Calculated properties

HSE06 hybrid DFT gives Fe2Co5Ge (Pbam) (remark: doubtful: it includes the strain energy of another functional's geometry) a ΔHf of -0.12 eV per atom. rev-vdW-DF2 gives a neutral Cl vacancy in ZrSHCl (R3m) (28-atom cell, from the pure elements) an energy of formation of 3.78 eV. DFT-LDA gives the (100) facet of Zr2PdH2 (I4/mmm, tetragonal) (9.5 Å film) (remark: doubtful: it includes the strain energy of another functional's geometry) a γ_surf of 2.03 J m-2. r2SCAN+rVV10 predicts that Zr substituting for Nb in Nb3S4 (P63/m) (1 in 12) has an average DOS within approximately ±0.4 eV of the Fermi level of 0.335 states/eV per atom.